At the r2SCAN+rVV10 level, a zb-Al<sub>0.75</sub>Sc<sub>0.25</sub>N supercell with Be substituted at 18.8% of the cation positions and 6.25% of the N positions emptied to compensate (stress-free, one quasi-random Al27Sc12Be9N45 cell) shows a volume per cation site of 21.37 Å³.
At the rev-vdW-DF2 level, the reaction Si3H8* → SiH3SiH2* + SiH3* on Si-terminated C54-TiSi2(111) precovered with 8.8 Si per nm² (1.36 nm² cell) (remark: not checked against measurements) shows a reaction energy (each species adsorbed separately) of -0.88 eV.
According to ωB97M-V//ωB97X-D3(BJ), gaseous Sn(NMe2) (name: (dimethylamido)tin) has a change in the cation's energy on relaxing from the neutral's geometry of -0.04 eV and a change in the anion's energy on relaxing from the neutral's geometry of -0.13 eV.
At the HISS + transition-state theory with a kT/h prefactor level, a near-interface N dangling bond back-bonded to three Ga atoms in Al2O3/Al0.25Ga0.75N(0001) (1.0 Å into the Al0.25Ga0.75N from interface 2, the N face, (000-1), of Al0.25Ga0.75N against Al2O3, total charge +1, reaction: among the atoms of N-H + H on an anion, a step that breaks N-H and O-H and forms N-H and O-H) (remark: one path at one site in one model; a more direct path may be much lower; a higher saddle may be missing; more than one step, with one saddle converged; not checked against measurements) shows a log10 of the zero-point-corrected forward rate per second (at 125 °C) of -16.3, a log10 of the zero-point-corrected forward rate per second (at 400 °C) of -4.2, a log10 of the zero-point-corrected reverse rate per second (at 125 °C) of -16.3 and a log10 of the zero-point-corrected reverse rate per second (at 400 °C) of -4.2.
According to HSE06 on r2SCAN geometries, an O atom (bonded to 1 In, 1 Ga and 1 Zn; 3.73 Å from the defect) at interstitial H (charge +1; as a hydroxyl; nearest metals Ga at 2.4 Å, In at 2.6 Å, In at 2.8 Å, Zn at 2.9 Å and Ga at 3.1 Å) in amorphous InGaZnO4 (cooled at 270 K/ps) (remark: such values missed their lab check; a learned potential made the glass) has a quadrupole coupling C_Q of ¹⁷O of -3.55 MHz.
According to r2SCAN ΔSCF on HSE06 geometries, a Hf atom (bonded to 7 O at 2.06 to 2.46 Å; 2.0 Å from the defect's centre; 1.4 Å into the orthorhombic Hf0.5Zr0.5O2 from the interface) at an O vacancy (charge +2; 0.3 Å into the orthorhombic Hf0.5Zr0.5O2 from the interface) in a stack of orthorhombic Hf<sub>0.5</sub>Zr<sub>0.5</sub>O<sub>2</sub>(100)/amorphous SiO<sub>2</sub> stack (remark: atoms' shifts narrowly missed their lab check; one small model of the interface; the alloy is an ordered stand-in; includes a wider rearrangement of the stack; atoms move off their sites; the defect has rebonded away from its first site; the frozen core made Hf's shifts 21% too large in test molecules) has a core-level Hf 4f binding-energy shift (relative to the mean line inside the orthorhombic Hf0.5Zr0.5O2 without the defect) of 0.82 eV.
At the HSE06 level, As on Si's site next to interstitial H in alpha-quartz SiO2 (space group P3221) (net spin 1 μB at charge +1 and 0 μB at charge 0, in a metastable form at charge 0) (remark: one charge is never the lowest (negative U); such values missed their lab check) shows a relaxation energy (charge +1, from the geometry of charge 0) of 1.50 eV, a Huang Rhys factor (charge +1, from the geometry of charge 0) of 49, an effective phonon energy (charge +1, along the +1/0 configuration coordinate) of 25 meV, a relaxation energy (charge 0, from the geometry of charge +1) of 1.84 eV, a Huang Rhys factor (charge 0, from the geometry of charge +1) of 63 and an effective phonon energy (charge 0, along the +1/0 configuration coordinate) of 25 meV.
According to RPBE//rev-vdW-DF2, the Al(CH<sub>3</sub>CH(CH<sub>2</sub>)CH<sub>3</sub>)2(Me-amd) adsorbate on the (Al,Sc)-terminated Al<sub>3</sub>Sc(111) slab (Me-amd: N,N'-dimethylacetamidinate) (remark: the same calculation in rev-vdW-DF2 missed its lab check) has an adsorption energy (negative if bound) of 0.52 eV and a formation energy (against Al(s), CH4(g), NH3(g) and H2(g)) of 11.35 eV.
At the HSE06 ΔSCF on r2SCAN+rVV10 geometries level, an F atom (bonded to Si of the surface) of reacted SiF4 (split into F3Si (on Si) and F (on Si)) on p(2×2) asymmetric-dimer reconstruction of clean Si(100) (coverage 0.85 per nm²) (remark: not checked against measurements; other products may be lower) shows a core-level F 1s binding-energy shift (relative to F bonded to Si in gaseous SiF4) of -4.17 eV.
At the PBEsol on r2SCAN+rVV10 geometries level, an orthorhombic (Pca2_1) Hf<sub>0.5</sub>Zr<sub>0.5</sub>O<sub>2</sub>(001) ferroelectric capacitor with W(110) electrodes at zero bias (8 cation planes thick, ordered alloy, bcc W strained to fit the film, abrupt single-domain model, polarization counted from cubic fluorite, with 1/2 H added for each outermost cation at its top interface, polarized away from the top interface) (remark: not checked against measurements) shows an out-of-plane electric field in the film (negative if it opposes the polarization) of 0.3 MV/cm.
According to B2GP-PLYP-D3(BJ)//ωB97X-D3(BJ), gaseous Mn(allyl) (name: (allyl)manganese) (remark: the quintet is spin-contaminated, so the true gap may differ much) has an electronic energy of the quintet relative to the septet of 0.41 eV.
At the ωB97M-V/SMD//B3LYP-D4 level, Si–H bond cleavage in Si(OH)<sub>2</sub>F-H by OH⁻ in aqueous solution (3 further explicit waters, etchant at 1 mol/L, associative path) (remark: this method missed its lab check; the change with temperature is unreliable) shows a Gibbs energy barrier at 80 °C (largest rise from the reactants or any minimum reached first) of 47.1 kJ/mol and a log10 of the Eyring rate per bond in s⁻¹ (80 °C, 1 mol/L of etchant) of 5.9.